According to DFT-r2SCAN, Br-doped Σ3 (112)[1-10] symmetric tilt grain boundary in bcc Mo (areal solute density 1/0.73 nm⁻²) (remark: not checked against measurements) has a ΔE_seg,FS from substitutional bulk Mo, minimum-energy site on either fracture surface, negative if bound of -6.69 eV.